Formula	Space group	Functional	Calculated band gap [eV]
RbLiO	P63/mmc	HSEsol	4.12